Relaxed structures from a DFT study of N on O's site next to Si on Al's site in LaAlO3 (R-3c)

They can include metastable forms, forms that only their symmetry keeps from distorting, and reference structures, such as a clean host or a free molecule. Many lattices were held, and may come from another functional. Learned potentials proposed many of the starting structures, and made any amorphous part.

A supercell with the defect (15 Al, 16 La, 1 N, 47 O and 1 Si atoms), relaxed in r2SCAN:
80
Lattice="0 -6.1994 8.7408 -5.3688 3.0997 8.7408 -5.3688 -3.0997 -8.7408" pbc="T T T"
La -5.342 -3.112 -5.488
Al -5.366 -6.199 -4.366
Al -8.049 -1.55 -4.364
Al -2.682 -1.55 -4.368
O -5.361 -4.548 -3.419
O -6.764 -2.243 -3.159
O -4.075 -2.178 -3.236
Al -5.373 -3.095 -2.187
O -3.975 -3.947 -1.202
La -5.364 -6.185 -1.1
O -6.666 -4.016 -1.134
La -2.695 -1.556 -1.093
La -8.067 -1.543 -1.05
O -5.375 -1.653 -0.941
Al -8.048 -4.652 0.005
Si -10.713 -0.012 0.026
Al -5.363 -0.001 0.005
O -5.398 -7.687 0.895
O -8.004 -3.026 0.971
O -2.677 -2.991 0.953
O -4.083 -5.302 1.127
La -5.379 -3.095 1.102
N -9.489 -0.68 1.141
O -1.38 -0.603 1.059
O -6.751 -5.373 1.198
O -6.713 -0.654 1.158
O -4.053 -0.693 1.199
Al -5.371 -6.197 2.191
Al -2.688 -1.551 2.185
Al -8.075 -1.536 2.17
O -6.661 -7.107 3.237
O -3.983 -7.052 3.16
O -3.974 -2.461 3.242
O -6.662 -2.398 3.184
O -1.286 -2.385 3.158
La -2.68 -4.651 3.269
La -8.051 -4.64 3.276
O -9.332 -2.477 3.262
La -5.375 -0.005 3.276
O -5.374 -4.753 3.426
O -8.045 -0.105 3.44
O -2.68 -0.101 3.41
Al -5.365 -3.1 4.376
O -8.057 -6.092 5.331
O -2.66 -6.093 5.33
O -5.352 -1.448 5.328
La -5.381 -6.207 5.466
O -6.751 -3.742 5.514
O -1.387 -3.74 5.515
La -8.052 -1.551 5.456
La -2.68 -1.536 5.464
O -4.076 0.911 5.51
O -9.441 -3.8 5.579
O -4.073 -3.798 5.575
O -6.757 0.848 5.574
Al -5.373 0.004 6.548
Al -8.057 -4.642 6.554
Al -2.692 -4.642 6.555
O -9.439 -5.554 7.611
O -3.978 -5.562 7.603
O -6.697 -5.512 7.558
O -1.247 -5.52 7.596
O -6.658 -0.894 7.615
O -3.986 -0.813 7.561
La -5.376 -3.089 7.655
O -8.063 -3.208 7.794
O -2.699 -3.203 7.791
O -5.421 1.528 7.784
Al -8.05 -1.551 8.747
O -5.355 -4.543 9.683
La -8.062 -4.688 9.84
La -2.696 -4.639 9.841
La -5.339 0.031 9.84
O -6.76 -2.245 9.945
O -4.069 -2.187 9.877
Al -5.374 -3.095 10.925
O -3.983 -3.948 11.917
O -6.665 -4.013 11.98
O -5.383 -1.65 12.168
La -5.369 -3.105 14.196

A supercell with the defect (15 Al, 16 La, 1 N, 47 O and 1 Si atoms), relaxed in HSE06:
80
Lattice="0 -6.1994 8.7408 -5.3688 3.0997 8.7408 -5.3688 -3.0997 -8.7408" pbc="T T T"
La -5.34 -3.11 -5.495
Al -5.366 -6.199 -4.366
Al -8.049 -1.55 -4.364
Al -2.683 -1.549 -4.368
O -5.359 -4.526 -3.449
O -4.086 -2.148 -3.228
O -6.776 -2.227 -3.133
Al -5.374 -3.095 -2.188
O -3.964 -3.962 -1.226
La -5.363 -6.186 -1.1
O -6.655 -4.048 -1.144
La -2.694 -1.554 -1.094
La -8.071 -1.54 -1.047
O -5.377 -1.675 -0.911
Al -8.047 -4.653 0.005
Si -10.713 -0.012 0.025
Al -5.362 -0.002 0.005
O -5.394 -7.674 0.867
O -7.997 -3.007 0.941
O -2.676 -2.971 0.924
O -4.095 -5.274 1.135
La -5.381 -3.097 1.105
O -1.383 -0.578 1.066
O -6.762 -5.362 1.221
N -9.495 -0.669 1.154
O -4.058 -0.676 1.22
O -6.719 -0.626 1.168
Al -5.371 -6.196 2.194
Al -2.688 -1.553 2.186
Al -8.076 -1.535 2.168
O -3.971 -7.065 3.137
O -1.277 -2.401 3.135
O -6.649 -7.137 3.23
O -3.966 -2.49 3.232
O -6.654 -2.414 3.163
La -2.679 -4.651 3.266
La -8.052 -4.64 3.273
O -9.324 -2.505 3.251
La -5.375 -0.003 3.273
O -2.681 -0.123 3.438
O -5.377 -4.775 3.457
O -8.05 -0.124 3.466
Al -5.365 -3.1 4.376
O -8.055 -6.069 5.301
O -2.655 -6.071 5.301
O -5.349 -1.426 5.297
La -5.384 -6.209 5.469
O -6.76 -3.712 5.525
O -1.396 -3.71 5.526
La -8.053 -1.552 5.457
La -2.679 -1.536 5.467
O -4.087 0.94 5.517
O -9.45 -3.783 5.601
O -4.083 -3.78 5.598
O -6.768 0.862 5.595
Al -5.374 0.003 6.545
Al -8.056 -4.639 6.553
Al -2.695 -4.641 6.555
O -6.69 -5.53 7.537
O -3.976 -0.826 7.538
O -9.433 -5.583 7.603
O -3.97 -5.591 7.591
O -1.236 -5.537 7.579
O -6.647 -0.922 7.606
La -5.376 -3.085 7.654
O -8.065 -3.23 7.824
O -2.704 -3.225 7.821
O -5.424 1.511 7.812
Al -8.05 -1.551 8.747
O -5.351 -4.522 9.653
La -8.064 -4.692 9.84
La -2.694 -4.641 9.842
La -5.338 0.035 9.839
O -4.08 -2.156 9.886
O -6.77 -2.23 9.968
Al -5.375 -3.095 10.924
O -3.971 -3.963 11.893
O -6.654 -4.042 11.971
O -5.387 -1.671 12.199
La -5.371 -3.107 14.201

A supercell with the defect (15 Al, 16 La, 1 N, 47 O and 1 Si atoms), relaxed in PBEsol:
80
Lattice="0 -6.1994 8.7408 -5.3688 3.0997 8.7408 -5.3688 -3.0997 -8.7408" pbc="T T T"
La -5.342 -3.108 -5.494
Al -5.366 -6.199 -4.366
Al -8.049 -1.55 -4.363
Al -2.683 -1.549 -4.368
O -5.356 -4.511 -3.471
O -4.059 -2.144 -3.193
O -6.747 -2.193 -3.143
Al -5.373 -3.095 -2.187
O -6.683 -4.051 -1.18
O -3.992 -3.994 -1.216
La -5.362 -6.182 -1.103
La -2.694 -1.553 -1.096
La -8.069 -1.541 -1.052
O -5.378 -1.691 -0.889
Al -8.047 -4.654 0.005
Si -10.713 -0.011 0.026
Al -5.363 -0.001 0.005
O -5.394 -7.659 0.854
O -7.992 -2.994 0.923
O -2.677 -2.958 0.904
La -5.381 -3.1 1.109
N -9.471 -0.646 1.147
O -1.365 -0.578 1.098
O -6.733 -5.332 1.208
O -4.066 -5.274 1.167
O -6.697 -0.623 1.2
O -4.036 -0.643 1.212
Al -5.371 -6.199 2.193
Al -2.688 -1.552 2.183
Al -8.076 -1.536 2.169
O -1.302 -2.432 3.144
O -6.678 -7.137 3.199
O -3.998 -7.093 3.151
O -9.349 -2.511 3.218
O -3.993 -2.491 3.199
O -6.682 -2.441 3.176
La -8.05 -4.637 3.272
La -2.679 -4.647 3.264
La -5.374 -0.001 3.272
O -5.38 -4.786 3.474
O -8.057 -0.137 3.484
O -2.68 -0.136 3.458
Al -5.365 -3.1 4.376
O -8.057 -6.055 5.283
O -2.647 -6.057 5.283
O -5.346 -1.414 5.281
La -5.384 -6.21 5.471
La -8.053 -1.555 5.46
La -2.681 -1.539 5.469
O -4.053 -3.75 5.585
O -9.423 -3.75 5.593
O -6.732 -3.712 5.559
O -1.37 -3.705 5.559
O -6.741 0.891 5.581
O -4.058 0.94 5.552
Al -5.374 0.004 6.547
Al -8.056 -4.641 6.557
Al -2.69 -4.642 6.557
O -6.714 -5.562 7.546
O -9.455 -5.581 7.572
O -3.995 -5.596 7.558
O -1.264 -5.561 7.587
O -6.676 -0.923 7.573
O -4.004 -0.856 7.553
La -5.374 -3.082 7.65
O -8.063 -3.242 7.844
O -2.71 -3.238 7.841
O -5.428 1.495 7.828
Al -8.05 -1.551 8.747
O -5.349 -4.506 9.631
La -8.062 -4.692 9.844
La -2.695 -4.642 9.847
La -5.338 0.031 9.843
O -4.052 -2.153 9.923
O -6.74 -2.193 9.959
Al -5.374 -3.095 10.925
O -6.682 -4.045 11.936
O -4 -3.996 11.905
O -5.389 -1.687 12.221
La -5.372 -3.112 14.201

A supercell with the defect (15 Al, 16 La, 1 N, 47 O and 1 Si atoms), relaxed in RPBE:
80
Lattice="0 -6.1994 8.7408 -5.3688 3.0997 8.7408 -5.3688 -3.0997 -8.7408" pbc="T T T"
La -5.341 -3.11 -5.493
Al -5.367 -6.199 -4.366
Al -8.049 -1.55 -4.364
Al -2.683 -1.549 -4.368
O -5.359 -4.523 -3.454
O -4.079 -2.148 -3.22
O -6.769 -2.219 -3.136
Al -5.374 -3.095 -2.188
O -6.663 -4.047 -1.152
O -3.972 -3.97 -1.223
La -5.363 -6.184 -1.101
La -2.696 -1.556 -1.095
La -8.069 -1.541 -1.049
O -5.377 -1.679 -0.906
Al -8.048 -4.653 0.004
Si -10.712 -0.013 0.027
Al -5.363 -0.001 0.004
O -5.393 -7.667 0.869
O -7.997 -3.004 0.938
O -2.677 -2.968 0.919
O -4.087 -5.275 1.142
La -5.379 -3.098 1.106
O -1.381 -0.581 1.078
O -6.754 -5.354 1.215
N -9.487 -0.664 1.154
O -4.053 -0.667 1.218
O -6.715 -0.626 1.175
Al -5.371 -6.198 2.192
Al -2.687 -1.552 2.185
Al -8.077 -1.535 2.168
O -3.978 -7.07 3.143
O -1.285 -2.409 3.14
O -6.658 -7.135 3.223
O -9.332 -2.504 3.242
O -3.974 -2.488 3.224
O -6.663 -2.418 3.168
La -8.051 -4.64 3.273
La -2.68 -4.65 3.267
La -5.374 -0.003 3.274
O -2.68 -0.125 3.443
O -5.378 -4.776 3.458
O -8.053 -0.126 3.469
Al -5.366 -3.1 4.376
O -8.057 -6.067 5.297
O -2.652 -6.069 5.298
O -5.348 -1.425 5.295
La -5.383 -6.207 5.468
O -6.752 -3.715 5.532
O -1.388 -3.711 5.534
La -8.052 -1.553 5.457
La -2.68 -1.537 5.467
O -4.079 0.939 5.526
O -9.442 -3.775 5.597
O -4.074 -3.775 5.592
O -6.761 0.868 5.59
Al -5.373 0.004 6.547
Al -8.056 -4.641 6.555
Al -2.691 -4.643 6.557
O -6.695 -5.537 7.539
O -3.983 -0.834 7.543
O -9.434 -5.58 7.594
O -3.977 -5.591 7.584
O -1.247 -5.54 7.58
O -6.655 -0.921 7.599
La -5.375 -3.086 7.652
O -8.063 -3.232 7.828
O -2.705 -3.227 7.824
O -5.424 1.504 7.813
Al -8.05 -1.551 8.747
O -5.352 -4.518 9.648
La -8.063 -4.691 9.841
La -2.696 -4.64 9.844
La -5.339 0.032 9.841
O -4.072 -2.157 9.895
O -6.762 -2.221 9.965
Al -5.375 -3.095 10.924
O -3.98 -3.971 11.897
O -6.662 -4.042 11.962
O -5.386 -1.674 12.202
La -5.37 -3.107 14.199
